Calculated properties

1. Co3MoSi5 (11-20) in P3m1, 5.7 Å film: DFT (r2SCAN) theoretical band gap 0.00 eV
2. Tb4PtGa12 in Im-3m, Al substituting for Ga (12-fold site), 1 in 24: DFT (r2SCAN) (remark: doubtful: the cells may be in different spin or electronic states, so their differences needn't come from the stated change) density of states within about 0.4 eV of the Fermi level 0.454 states/eV per atom, spin polarisation near the Fermi level -57.50 %, net spin moment of the cell 47.75 μB, largest spin moment on one atom 5.849 μB
3. La2Ni3AuAs4 in P-4m2, neutral Au vacancy, 40-atom cell, from the pure elements: MACE-MPA-0 (machine-learned potential) formation energy -0.04 eV
4. TaLa6O12 in R-3, neutral point defect V_La, 38-atom cell: DFT (r2SCAN) density of states within about 0.4 eV of the Fermi level 0.949 states/eV per atom
5. AuSb2F12 in P-1, neutral point defect V_F (site 6 of 6), 30-atom cell: rVV10 mean outward shift of the defect site's first shell of neighbours 0.306 Å, largest shift of a host atom 0.414 Å
6. CuCNS in P63mc, point defect Rh_Cu, 5.56% Rh: DFT (LDA) net spin moment of the cell 1.966 μB, largest spin moment on one atom 1.051 μB
7. willemite-II Si3N4 in I-43d, neutral Si vacancy, 28-atom cell, N-rich: WC (remark: doubtful: it includes the strain energy of another functional's geometry) formation energy 8.10 eV
8. MnCr2TaO8 in Cmmm, (010) surface, 9.6 Å film: DFT (r2SCAN) (remark: not the ground state) density of states within about 0.2 eV of the Fermi level 0.316 states/eV per atom, spin polarisation near the Fermi level 100 %, largest spin moment on one atom 2.878 μB
9. Li2CoSnS4 in Pc: r2SCAN0 theoretical widest gap near the Fermi level 4.101 eV, theoretical gap between filled and empty levels 4.101 eV, largest spin moment on one atom 2.651 μB; vs experimental value: band gap = 2.42 eV (monoclinic)
10. Al4InAs3Sb2 in Cm, neutral point defect As_Al (next to 2 As and 2 Sb), 30-atom cell, from the pure elements: DFT (PBEsol) formation energy 1.64 eV
11. AlIn3P2As2 in Amm2, point defect Sn_In (site 2 of 2), 1 in 12: rev-vdW-DF2 (remark: doubtful: it includes the strain energy of another functional's geometry) substitution energy 0.83 eV
12. Bi2GaHf6 in P-62m: PET-OMAD-S (machine-learned potential) bulk modulus 109 GPa